Computed values

2H-MoTe2 in P63/mmc, Cd on Mo's site by HSE06 (remark: this charge state isn't settled) => d_NN(Cd–Te) at q = +1 2.82 Å, Cd off-site displacement, q = +1 0.44 Å, d_NN(Cd–Te) at q = 0 2.85 Å, Cd off-site displacement, q = 0 0.32 Å, d_NN(Cd–Te) at q = -1 2.84 Å, Cd off-site displacement, q = -1 0.21 Å